Computed values

* single Ti atom adsorbed on Al(110): r2SCAN+rVV10 (remark: this method missed its lab check on metal adatoms; one such structure, met by chance) adsorption energy from the free atom, once it has entered or rearranged the surface -5.246 eV
* isolated W atom adsorbed at the B-type ledge of Zr(0001) (triangular microfacet geometry): DFT (PBEsol) (remark: the same calculation in r2SCAN+rVV10 missed its lab check on metal adatoms; one such structure, met by chance) adsorption energy from the free atom, once it has entered or rearranged the surface -8.444 eV